When chemisorbed oxygen on Fe(110) with -1.3% lattice strain is calculated with the mean of r2SCAN and BEEF-vdW, the ΔE_ads(O, θ = 1/4 ML) is -3.38 eV, the O adsorption energy (θ = 1/4 → 1/2 ML) is -2.15 eV, the adsorption energy E_ads of the O added between 1/2 and 1 ML is -1.25 eV, the Φ(1/4 ML) − Φ(clean) is 0.34 eV, the out-of-plane O vibration frequency at 1/4 monolayer is 450 cm-1 and the energy of surface–subsurface layer interchange in the presence of chemisorbed O is 0.00 eV atom⁻¹.
When O/Pd(1 ML)/Ru(0001) (ε = +3%) is calculated with HSE06 (our DFT code, free layers: 2, k points: 12, layers: 4), the ΔE_ads(O, θ = 1/4 ML) is -0.46 eV and the Φ(1/4 ML) − Φ(clean) is 1.1 eV.
When oxygen on a monolayer of Tc on Re on Tc(0001) at +1% strain is calculated with r2SCAN (VASP, free layers: 3, k points: 12, layers: 6, spin orbit: False), the ΔE_ads(O, θ = 1/4 ML) is -3.95 eV and the out-of-plane O vibration frequency at 1/4 monolayer is 516 cm-1.
We ran RPA (VASP, k points: 16) on an oxygen adlayer on a Ni(ML)/Ni/Cu(111) stack subjected to +2% strain and found that its ΔE_ads(O, θ = 1/4 ML) is -2.28 eV.
We ran r2SCAN (VASP, four layers) on oxygen on +0.8%-strained Mo_ML/Rh/Ir(111) and found that its ΔE_ads(O, θ = 1/4 ML) is -4.45 eV and its Φ(1/4 ML) − Φ(clean) is -0.23 eV.
We ran r2SCAN (our DFT code, free layers: 3, k points: 12, layers: 7) on oxygen on a +4% strained iridium (111) surface with a layer of osmium just beneath the top atomic layer and found that its ΔE_ads(O, θ = 1/4 ML) is -1.78 eV and its O adsorption energy (θ = 1/4 → 1/2 ML) is -1.36 eV.
We ran the mean of r2SCAN and BEEF-vdW on chemisorbed oxygen on Ru(0001) with -3% lattice strain and found that its ΔE_ads(O, θ = 1/4 ML) is -2.66 eV and its energy of surface–subsurface layer interchange in the presence of chemisorbed O is 0.00 eV atom⁻¹.
When O_ads on Ag(111) covered with one monolayer of Rh is calculated with r2SCAN (VASP, free layers: 2, k points: 12, layers: 5), the ΔE_ads(O, θ = 1/4 ML) is -3.32 eV.
When oxygen on a monolayer of Mo on W on Mo(110) at +2% strain is calculated with the mean of r2SCAN and BEEF-vdW, the ΔE_ads(O, θ = 1/4 ML) is -4.31 eV, the O adsorption energy (θ = 1/4 → 1/2 ML) is -4.05 eV and the energy of surface–subsurface layer interchange in the presence of chemisorbed O is 0.12 eV atom⁻¹.
When O_ads on Ag(111) covered with one monolayer of Al is calculated with r2SCAN (VASP, free layers: 3, k points: 16, layers: 6), the ΔE_ads(O, θ = 1/4 ML) is -4.49 eV and the out-of-plane O vibration frequency at 1/4 monolayer is 357 cm-1.
When oxygen on a +2% strained iridium (111) surface with a layer of ruthenium just beneath the top atomic layer is calculated with r2SCAN (VASP, free layers: 2, k points: 12, layers: 4, spin orbit: False), the ΔE_ads(O, θ = 1/4 ML) is -1.82 eV and the out-of-plane O vibration frequency at 1/4 monolayer is 483 cm-1.
We ran the mean of r2SCAN and BEEF-vdW on chemisorbed oxygen on Ni(111) with -3% lattice strain and found that its ΔE_ads(O, θ = 1/4 ML) is -2.22 eV, its O adsorption energy (θ = 1/4 → 1/2 ML) is -1.02 eV, its adsorption energy E_ads of the O added between 1/2 and 1 ML is 0.67 eV, its Φ(1/4 ML) − Φ(clean) is 0.95 eV, its out-of-plane O vibration frequency at 1/4 monolayer is 534 cm-1 and its energy of surface–subsurface layer interchange in the presence of chemisorbed O is 0.00 eV atom⁻¹.
We ran RPA (GPAW) on oxygen on a +3% strained iron (110) surface with a layer of cobalt just beneath the top atomic layer and found that its ΔE_ads(O, θ = 1/4 ML) is -2.81 eV.
We ran the mean of r2SCAN and BEEF-vdW on oxygen on a monolayer of Co on Rh on Cu(111) at +2% strain and found that its ΔE_ads(O, θ = 1/4 ML) is -2.83 eV and its energy of surface–subsurface layer interchange in the presence of chemisorbed O is 0.46 eV atom⁻¹.
When oxygen on a monolayer of Pd on Rh on Ru(0001) is calculated with the mean of r2SCAN and BEEF-vdW, the ΔE_ads(O, θ = 1/4 ML) is -0.81 eV, the Φ(1/4 ML) − Φ(clean) is 0.79 eV and the energy of surface–subsurface layer interchange in the presence of chemisorbed O is -0.087 eV atom⁻¹.
We ran HSE06 (VASP, free layers: 2, layers: 4) on oxygen on Ag(111) at -4% strain and found that its ΔE_ads(O, θ = 1/4 ML) is 0.12 eV and its Φ(1/4 ML) − Φ(clean) is 1.62 eV.
We ran r2SCAN (VASP, free layers: 3, k points: 12, layers: 7) on chemisorbed oxygen on Ir(111) with +5% lattice strain and found that its ΔE_ads(O, θ = 1/4 ML) is -2.22 eV and its O adsorption energy (θ = 1/4 → 1/2 ML) is -1.58 eV.
We ran r2SCAN (VASP, free layers: 3, layers: 6) on O/Mo(1 ML)/Pt(111) (ε = +3%) and found that its ΔE_ads(O, θ = 1/4 ML) is -4.65 eV and its out-of-plane O vibration frequency at 1/4 monolayer is 495 cm-1.
When O/Co(1 ML)/Ni(111) (ε = +3.6%) is calculated with the mean of r2SCAN and BEEF-vdW, the ΔE_ads(O, θ = 1/4 ML) is -2.85 eV, the O adsorption energy (θ = 1/4 → 1/2 ML) is -1.91 eV, the adsorption energy E_ads of the O added between 1/2 and 1 ML is -1.37 eV, the Φ(1/4 ML) − Φ(clean) is 0.49 eV, the out-of-plane O vibration frequency at 1/4 monolayer is 452 cm-1 and the energy of surface–subsurface layer interchange in the presence of chemisorbed O is 0.049 eV atom⁻¹.
We ran the mean of r2SCAN and BEEF-vdW on oxygen on a +3% strained rhenium (0001) surface with a layer of rhodium just beneath the top atomic layer and found that its ΔE_ads(O, θ = 1/4 ML) is -3.79 eV, its O adsorption energy (θ = 1/4 → 1/2 ML) is -3.53 eV, its adsorption energy E_ads of the O added between 1/2 and 1 ML is -3.20 eV, its Φ(1/4 ML) − Φ(clean) is -0.07 eV, its out-of-plane O vibration frequency at 1/4 monolayer is 485 cm-1 and its energy of surface–subsurface layer interchange in the presence of chemisorbed O is 0.21 eV atom⁻¹.
We ran the mean of r2SCAN and BEEF-vdW on oxygen on Pt(111) at +2.5% strain and found that its ΔE_ads(O, θ = 1/4 ML) is -1.30 eV, its O adsorption energy (θ = 1/4 → 1/2 ML) is -0.86 eV, its adsorption energy E_ads of the O added between 1/2 and 1 ML is 0.17 eV, its out-of-plane O vibration frequency at 1/4 monolayer is 425 cm-1 and its energy of surface–subsurface layer interchange in the presence of chemisorbed O is 0.00 eV atom⁻¹.
We ran the mean of r2SCAN and BEEF-vdW on oxygen on a -1% strained ruthenium (0001) surface with a layer of rhodium just beneath the top atomic layer and found that its ΔE_ads(O, θ = 1/4 ML) is -2.85 eV, its O adsorption energy (θ = 1/4 → 1/2 ML) is -2.43 eV, its adsorption energy E_ads of the O added between 1/2 and 1 ML is -1.68 eV, its Φ(1/4 ML) − Φ(clean) is 0.25 eV, its out-of-plane O vibration frequency at 1/4 monolayer is 484 cm-1 and its energy of surface–subsurface layer interchange in the presence of chemisorbed O is 0.086 eV atom⁻¹.
When chemisorbed oxygen on Sc(0001) with +0.7% lattice strain is calculated with RPA (GPAW), the ΔE_ads(O, θ = 1/4 ML) is -6.59 eV.
We ran the mean of r2SCAN and BEEF-vdW on chemisorbed oxygen on Re(0001) with +1% lattice strain and found that its ΔE_ads(O, θ = 1/4 ML) is -3.63 eV, its O adsorption energy (θ = 1/4 → 1/2 ML) is -3.49 eV and its energy of surface–subsurface layer interchange in the presence of chemisorbed O is 0.00 eV atom⁻¹.
We ran the mean of r2SCAN and BEEF-vdW on oxygen on Hf(0001) at -3% strain and found that its ΔE_ads(O, θ = 1/4 ML) is -6.12 eV, its O adsorption energy (θ = 1/4 → 1/2 ML) is -5.87 eV, its adsorption energy E_ads of the O added between 1/2 and 1 ML is -5.11 eV, its out-of-plane O vibration frequency at 1/4 monolayer is 455 cm-1 and its energy of surface–subsurface layer interchange in the presence of chemisorbed O is 0.00 eV atom⁻¹.
When O/Re(1 ML)/Mo(110) (ε = -3%) is calculated with the mean of r2SCAN and BEEF-vdW, the ΔE_ads(O, θ = 1/4 ML) is -3.22 eV, the O adsorption energy (θ = 1/4 → 1/2 ML) is -3.03 eV and the energy of surface–subsurface layer interchange in the presence of chemisorbed O is -0.26 eV atom⁻¹.
When O/Pt(1 ML)/Ag/Pd(111) is calculated with BEEF-vdW (VASP, spin orbit: False), the ΔE_ads(O, θ = 1/4 ML) is -0.95 eV and the out-of-plane O vibration frequency at 1/4 monolayer is 447 cm-1.
When chemisorbed oxygen on Co(0001) with +1% lattice strain is calculated with the mean of r2SCAN and BEEF-vdW, the ΔE_ads(O, θ = 1/4 ML) is -2.64 eV, the O adsorption energy (θ = 1/4 → 1/2 ML) is -1.78 eV, the adsorption energy E_ads of the O added between 1/2 and 1 ML is -0.95 eV, the Φ(1/4 ML) − Φ(clean) is 0.66 eV, the out-of-plane O vibration frequency at 1/4 monolayer is 492 cm-1 and the energy of surface–subsurface layer interchange in the presence of chemisorbed O is 0.00 eV atom⁻¹.
We ran r2SCAN (VASP, four layers) on oxygen on Al(111) at -3% strain and found that its ΔE_ads(O, θ = 1/4 ML) is -4.52 eV and its O adsorption energy (θ = 1/4 → 1/2 ML) is -4.66 eV.
When oxygen on a monolayer of Mo on Ag on Au(111) is calculated with BEEF-vdW (Quantum ESPRESSO, free layers: 2, k points: 12, layers: 6), the ΔE_ads(O, θ = 1/4 ML) is -4.68 eV.
When O_ads on Au(111) covered with one monolayer of Rh is calculated with the mean of r2SCAN and BEEF-vdW, the ΔE_ads(O, θ = 1/4 ML) is -2.95 eV, the O adsorption energy (θ = 1/4 → 1/2 ML) is -2.30 eV, the adsorption energy E_ads of the O added between 1/2 and 1 ML is -1.99 eV, the Φ(1/4 ML) − Φ(clean) is 0.07 eV, the out-of-plane O vibration frequency at 1/4 monolayer is 299 cm-1 and the energy of surface–subsurface layer interchange in the presence of chemisorbed O is 0.81 eV atom⁻¹.
When oxygen on +0.4%-strained Pt_ML/Cu/Pd(111) is calculated with BEEF-vdW (VASP, free layers: 2, k points: 12, layers: 4), the ΔE_ads(O, θ = 1/4 ML) is -0.81 eV.